Formula & Symmetry & Theory & Total magnetic moment per atom [μB/atom] \\
\hline
Sc2US4 & Cmcm, no. 63 & r²SCAN & 0.43 \\
Ti2CrB6 & P6/mmm, no. 191 & r²SCAN & 0.22 \\
Tl3Np3PuSe8 & R-3m, no. 166 & r2SCAN+rVV10 & 1.07 \\
Ba5Au2Ga & I4/mcm, no. 140 & r²SCAN & 0.05 \\
YCrO3 & R-3c & r2SCAN+U & 0.00 \\
AgS2O6Cl2 & P-1 & r2SCAN+rVV10 & 0.00 \\
CaEuCd2Pb2 & P3m1, no. 156 & r²SCAN & 0.00 \\
Zr3CoN & Cmcm, no. 63 & r²SCAN & 0.16 \\